Calculated properties

Within ωB97X-D3(BJ), gaseous NBr2 (name: nitrogen dibromide) is found to have a nitrogen–bromine distance (centre to ligand) of 1.836 Å and an angle Br-N-Br of 111 degrees.